Simulation summary

r2SCAN+rVV10 run on 3R-tantalum diselenide, neutral missing Ta atom, Ta-rich finished: formation energy E_f = 4.92 eV